According to rev-vdW-DF2, SiH2CH3 adsorbed on Ni/Si-terminated NiSi(111) precovered with 7.8 Ni per nm² (1.16 nm² cell) (remark: a bond is so stretched that an adsorbate may be little more than its pieces; an adsorbed state may be short-lived) has a shortest bond from adsorbate Si to surface Ni of 2.24 Å, a shortest bond from adsorbate H to surface Ni of 1.61 Å, a C-H bond length within the adsorbate of 1.10 Å, a C-Si bond length within the adsorbate of 1.88 Å and a Si-H bond length within the adsorbate of 1.50 Å.